MgSiN2(010) on top of Ta3N5(110) | r2SCAN+rVV10 | separation work: 2.00 J/m² | minimum distance across the interface d_min: 1.73 Å | interfacial dipole energy: -0.183 eV
BaMoO3(100) on top of TiC(100), fit 2 | r2SCAN+rVV10 | separation work: 1.68 J/m² | minimum distance across the interface d_min: 2.10 Å | work function of the film minus that of the substrate: -1.66 eV
K3P(10-10) on top of SrTiO3(110), fit 2 | r2SCAN+rVV10 | separation work: 0.476 J/m² | minimum distance across the interface d_min: 2.71 Å | interfacial dipole energy: -1.92 eV
HfN(100) on top of Li2Se(110) | r2SCAN+rVV10 (remark: this method failed a lab check: work of separation) | separation work: 0.655 J/m²
Re(0001) on top of V6Si5(010) | r2SCAN+rVV10 | separation work: 4.87 J/m² | minimum distance across the interface d_min: 2.38 Å | work function of the film minus that of the substrate: 0.251 eV
rhombohedral Al2O3(0001) on top of Na2S(111) | r2SCAN+rVV10 | separation work: 2.16 J/m² | minimum distance across the interface d_min: 2.28 Å | interfacial dipole energy: 2.27 eV
SrN2O6(110) on top of AgGaTe2(110) | r2SCAN+rVV10 | separation work: 0.210 J/m² | minimum distance across the interface d_min: 2.10 Å | interfacial dipole energy: 0.142 eV
Pnnm OsSb2(110) on R-3c LaAlO3(10-14) | r2SCAN+rVV10 | separation work: 0.640 J/m² | minimum distance across the interface d_min: 2.14 Å | interfacial dipole energy: 0.391 eV
hexagonal NbN(10-10) on top of AlP(110) | r2SCAN+rVV10 (remark: this method failed a lab check: work of separation) | separation work: 0.686 J/m²
Mo3Ga(111) on top of Cu(111), fit 3 | r2SCAN+rVV10 | separation work: 3.58 J/m² | minimum distance across the interface d_min: 2.55 Å | work function of the film minus that of the substrate: -0.822 eV
NbP(101) on top of InGaAs2(100) [zincblende (110)] | r2SCAN+rVV10 (remark: this method failed a lab check: work of separation) | separation work: 1.72 J/m²
ZrB2(11-20) on top of t-ZrO2(001) | r2SCAN+rVV10 (remark: this method failed a lab check: work of separation) | separation work: 2.34 J/m²
Pt(111)/YF3(111) interface | r2SCAN+rVV10 (remark: this method failed a lab check: a work of adhesion's change between two substrates) | ideal work of separation (W_sep): 0.560 J/m² | work of adhesion (capped at twice the metal surface energy): 0.559 J/m² | equilibrium wetting angle θeq: 137 degrees
Im-3m Li(100) on P6322 CaTa4O11(11-22) | r2SCAN+rVV10 (remark: this method failed a lab check: work of separation) | separation work: 1.55 J/m²
Zr(0001) on top of ZnSe(110) | r2SCAN+rVV10 (remark: this method failed a lab check: work of separation) | separation work: 2.29 J/m²
Sn(110) on top of YCu5(10-10), fit 2 | r2SCAN+rVV10 | separation work: 2.18 J/m² | minimum distance across the interface d_min: 2.44 Å | work function of the film minus that of the substrate: 1.15 eV
ScAl3(100) on top of Mg2SiO4(101) | r2SCAN+rVV10 (remark: this method failed a lab check: work of separation) | separation work: 1.40 J/m²
BPO4(100) on top of InGaSb2(100) [zincblende (110)] | r2SCAN+rVV10 | separation work: 0.785 J/m² | minimum distance across the interface d_min: 1.94 Å | interfacial dipole energy: 1.84 eV
R-3m RbHoS2(10-14) on Fd-3m Ge(110) | r2SCAN+rVV10 | separation work: 0.617 J/m² | minimum distance across the interface d_min: 2.43 Å | interfacial dipole energy: -1.80 eV
I4/mmm In(110) on I4/m Nb5Te4(100), fit 4 | r2SCAN+rVV10 | separation work: 0.828 J/m² | minimum distance across the interface d_min: 2.96 Å | work function of the film minus that of the substrate: 0.0600 eV
Ag(111) on top of CoGe(100) | r2SCAN+rVV10 | separation work: 2.14 J/m² | minimum distance across the interface d_min: 2.62 Å | work function of the film minus that of the substrate: -0.0983 eV
cubic NbN(100) on top of TaSi2(0001) | r2SCAN+rVV10 | separation work: 2.76 J/m² | minimum distance across the interface d_min: 2.31 Å | work function of the film minus that of the substrate: -1.29 eV
C2/m Sc2Si2O7(110) on P-3m1 HfSe2(0001) | r2SCAN+rVV10 | separation work: 0.320 J/m² | minimum distance across the interface d_min: 3.02 Å | interfacial dipole energy: 0.430 eV
TiAlN2(001) [rock salt (100)] on top of WC(10-10) | r2SCAN+rVV10 | separation work: 4.64 J/m² | minimum distance across the interface d_min: 2.26 Å | work function of the film minus that of the substrate: -3.77 eV
I-42d ZnSiAs2(100) on I-42d CuInSe2(103) | r2SCAN+rVV10 | separation work: 0.840 J/m² | minimum distance across the interface d_min: 2.29 Å | interfacial dipole energy: -0.631 eV
P63/mmc InSe(0001) on Pnma BaH2(001) | r2SCAN+rVV10 | separation work: 0.369 J/m² | minimum distance across the interface d_min: 3.26 Å | interfacial dipole energy: 0.645 eV
I4mm Pb2ZrTiO6(110) [perovskite (100)] on P63/mmc InGaO3(11-20) | r2SCAN+rVV10 | separation work: 2.28 J/m² | minimum distance across the interface d_min: 1.91 Å | interfacial dipole energy: -0.0590 eV
LuTaO4(11-1) on top of CuSbS2(001) | r2SCAN+rVV10 | separation work: 0.627 J/m² | minimum distance across the interface d_min: 2.13 Å | interfacial dipole energy: -0.358 eV
Na(110) on top of ZrSi2(021), fit 2 | r2SCAN+rVV10 | separation work: 1.29 J/m² | minimum distance across the interface d_min: 2.83 Å | work function of the film minus that of the substrate: -1.95 eV
Rh(100) on top of KH(100) | r2SCAN+rVV10 (remark: this method failed a lab check: work of separation) | separation work: 1.43 J/m²
SrZnF4(001) on top of GaAs(110), fit 2 | r2SCAN+rVV10 | separation work: 0.742 J/m² | minimum distance across the interface d_min: 1.94 Å | interfacial dipole energy: -0.367 eV
YPO4(100) on top of Ba2ZrO4(110), fit 2 | r2SCAN+rVV10 | separation work: 1.45 J/m² | minimum distance across the interface d_min: 2.09 Å | interfacial dipole energy: 0.528 eV